First-principles data

* Al$_{3}$PtTa$_{2}$ [P6$_{3}$/mmc, #194]: SevenNet-l3i5 (machine-learned potential) (remark: without LO-TO splitting) highest zone-center phonon frequency 567 cm-1
* Pt$_{2}$Y$_{2}$Zn [Immm, #71]: PET-MAD-S 1.6 (machine-learned potential) (remark: without LO-TO splitting) highest zone-center phonon frequency 198 cm-1